compound, space group, case, theory, remark, result
BaCaPBr, R-3m, -, DFT-r2SCAN, doubtful, harmonic average of the effective mass of holes over crystal directions 7.704 m_0
orthorhombic Ti₅Co₆Cu, Immm, +3% uniaxial strain along [001], DFT-r2SCAN, -, largest Ti–ligand distance in the first coordination shell 2.992 angstrom; mean strain normal to the load axis -1.208 %
trigonal Mn₆CN₂, P-31m, at 5 GPa, DFT-r2SCAN, -, net spin moment 1.63 μB/atom
tetragonal Zr₃Ru₂Pt, P4/mmm, "+3% biaxial strain in the (001) plane, other dimensions held", DFT-PBEsol, -, calculated band gap 0.00 eV
tetragonal FeNi₉Li₂, P4/mmm, on the lattice of FeNi9Cu2, DFT-r2SCAN, -, reflectance at 589 nm 70.05 %; n at 589 nm 2.445; k at 589 nm 4.560; n at 193 nm 1.024; k at 193 nm 1.902
tetragonal Sr₃In₂O₅Se, P4/mmm, -, DFT-r2SCAN, without LO-TO splitting, maximum zone-center phonon frequency (no LO-TO splitting) 703 1/cm
rhombohedral InCoF₆, R-3, -, rMS-RPBEl, -, spin polarization ratio near the Fermi energy -99.99 %; maximum spin magnetic moment on a single atom 3.194 μB
Zn2Si2As3P, C2, -, LC-ωPBE, -, calculated band gap 5.94 eV
trigonal NaFeO₆I, P312, at 5 GPa, r²SCAN+SOC, -, calculated band gap 0.56 eV
monoclinic C₇H₃F₂P, P2₁/m, -, HSEsol, -, calculated minimum direct energy gap 3.610 eV
trigonal CaPb₂S₃, P-3m1, -, DFT-PBEsol, doubtful, mean electronic dielectric constant ε∞ 9.744; direction-averaged n(0) 3.122
tetragonal Ti₅RuFe₄, P4/mmm, +0.8% uniaxial strain along [110], DFT (LDA), -, DOS near EF (about ±0.2 eV) 0.370 states/eV per atom
orthorhombic Zr₂TiCo₂Si₃, Cmc2₁, +2% biaxial strain in the (001) plane, r²SCAN+SOC, -, DOS near EF (about ±0.4 eV) 0.749 states/eV per atom
Hf3ZrC2, C2/m, -, AM05, -, DOS near EF (about ±0.4 eV) 0.539 states/eV per atom
WMoIrCu, Pmm2, -1% uniaxial strain along [010], DFT-r2SCAN, -, cell volume per atom 14.3 Å^3/atom
tetragonal Sr₃Sc₂O₆, I4/mmm, +6.75% shear strain between [100] and [001], PET-OMAD-S (machine-learned potential), -, energy relative to the unstrained structure 9.521 meV/atom; σ_shear 3.181 GPa
Mg2SiGeP2As2, P1, P1 order with 50% unlike pairs, PET-OMat-S+D3(BJ) (machine-learned potential), -, ΔEf -0.29 eV per atom
rhombohedral Cd₂Hg₃S₃Se₂, R-3m, -, DFT-PBEsol, -, DOS near EF (about ±0.2 eV) 0.361 states/eV per atom
monoclinic In₃Ga₂P₂Sb₃, C2, -, PET-MAD-S 1.6 (machine-learned potential), -, ΔEf -0.28 eV per atom
RbKH2I4, I422, +1.5% uniaxial strain along [100], DFT-r2SCAN, -, cell volume per atom 36.7 Å^3/atom
orthorhombic FeCo₄Pt₆Zn, Pmm2, -, HSEsol, -, net spin moment 1.16 μB/atom
monoclinic C₁₈H₁₅NO₂, P2₁, at 1.5 GPa, rVV10, doubtful: the result may have an error that comes from the set-up or the analysis, CBM effective mass 2.63 m_0
monoclinic PbSn₂ZnTe₄, P2/m, -, vdW-DF-C09, -, DOS near EF (about ±0.2 eV) 0.173 states/eV per atom
orthorhombic Ni₃Au₂AgPb₂, Amm2, -, DFT-r2SCAN, -, ρ 12.34 g/cm³; mean nearest-neighbor separation 2.558 angstrom; length of lattice vector a 4.020 angstrom; b lattice parameter 6.819 angstrom; c 10.72 angstrom; Pb-site bond length averaged over the 12 nearest neighbours 3.130 angstrom